gaseous Nb(NtBu)(OH)3⁻, doublet, anion of: (tert-butylimido)trihydroxoniobium; ωB97X-D3(BJ); largest O-Nb-O angle 119 degrees